DFT results

optB88-vdW//rev-vdW-DF2 gives the CH3C(C)CHC(CH3)CHO* + O* → CH3C(C)CHC(CH3)CO* + OH* step on the (0001) surface of Ru (remark: the same calculation in rev-vdW-DF2 missed its lab check; a lower path, on which other bonds change too, may exist) an activation barrier from the separately adsorbed reactants of 1.69 eV.